Computed values

Sr₃GeTe in Pnma, orthorhombic by r2SCAN+rVV10 → average volume per atom 38.9 Å³/atom